## gaseous AsH2(CF3), name: (trifluoromethyl)arsine
ωB97X-D3(BJ) results
As–H distance (center to ligand): 1.514 angstrom
distance between As and C: 1.999 angstrom
∠C–As–H: 92 deg
bond angle ∠(H–As–H): 93 deg

## gaseous AsHEt⁺, singlet, cation of: ethylhydridoarsenic
ωB97X-D3(BJ) results
As–H distance (center to ligand): 1.517 angstrom
As–C distance (center to ligand): 1.924 angstrom
∠C–As–H: 94 deg